First-principles data

Within rev-vdW-DF2, the dissociation of adsorbed H2 into 2 adsorbed H atoms on Mo(110) at an EtCp coverage of 2.3 nm⁻² (supercell area of 1.75 nm²) (remark: this method missed its lab check on clean surfaces' barriers; an adsorbed state may be short-lived; it may split as it lands; the saddle has no imaginary mode on a rigid slab; the saddle is mainly another motion than the bond's breaking) is found to have an activation energy from the adsorbed reactant of 0.01 eV.

the dissociation of adsorbed CH3CH2I into adsorbed CH2CH2I and H on Rh(111) with 1.9 preadsorbed Cp ligands per nm² (supercell area of 1.57 nm²) was studied in r2SCAN+rVV10//rev-vdW-DF2 (remark: the same calculation in rev-vdW-DF2 missed its lab check on clean surfaces' barriers; only an estimate, as no saddle converged; the slab's lower magnetic state isn't used; further bonds break past the saddle), where its activation energy from the adsorbed reactant equals 0.72 eV.

the reaction Cu(P(CH3)3)(Cp)* → Cu(Cp)* + P(CH3)3* on Al-terminated θ-CuAl2(001) precovered with 16.4 H per nm² (supercell area of 1.83 nm²) was studied in optB88-vdW//rev-vdW-DF2 (remark: the same calculation in rev-vdW-DF2 missed its lab check on clean surfaces' barriers; the surface itself rearranges; the layer rearranges into a higher form than its reference, and a lower one may exist; may include a further rebuilding of the surface), where its activation energy from the adsorbed reactant equals 0.39 eV, its transition-state energy referenced to the vapour-phase reactant equals -0.57 eV and its ΔΔE_TS (covered − clean, each vs. gas phase) equals 1.01 eV.

Within rev-vdW-DF2, the reaction Ni(CH2CHCH2)(Cp)* → Ni(CH2CHCH)(Cp)* + H* on Al-terminated NiAl(100) (remark: this method missed its lab check; the barrier may be too low, as DFT didn't follow the whole path) is found to have an activation energy from the adsorbed reactant of 0.78 eV and a transition-state energy referenced to the vapour-phase reactant of -2.91 eV.

Within RPBE//rev-vdW-DF2, the reaction Co(EtCp)2* → Co(EtCp)* + (EtCp)* on Si-terminated CoSi2(111) precovered with 2.7 N(CH3)2 per nm² (1.49 nm² cell) (remark: the reactant is unbound in this method, so this means little) is found to have an activation energy from the adsorbed reactant of 2.94 eV.

dissociation of adsorbed Si2Cl6 into 2 SiCl3* on the Si-terminated (111) surface of C54-TiSi2 precovered with 3.7 CH3CH(CH3)O nm⁻² (supercell area of 1.36 nm²) was studied in rev-vdW-DF2 (remark: this method missed its lab check on clean surfaces' barriers; the surface itself rearranges; the barrier may be too high, as the path starts above the reactants' lowest state; the layer rearranges into a higher form than its reference, and a lower one may exist; only an estimate, as no saddle converged), where its activation energy from the adsorbed reactant equals 1.87 eV.

Within RPBE//rev-vdW-DF2, CH3OH* → CH2OH* + H* on Ir(111) precovered with 3.9 CO/nm² (supercell area of 1.03 nm²) (remark: the reactant is unbound in this method, so this means little) is found to have an activation energy from the adsorbed reactant of 1.04 eV.

Within r2SCAN+rVV10//rev-vdW-DF2, the splitting of surface-bound AlH2(N(CH3)2) into surface-bound AlH2 and N(CH3)2 fragments on the Al-terminated (10-11) face of Ni2Al3 (remark: the same calculation in rev-vdW-DF2 missed its lab check; only an estimate, as no saddle converged) is found to have an activation energy from the adsorbed reactant of 0.67 eV and a transition-state energy referenced to the vapour-phase reactant of -2.19 eV.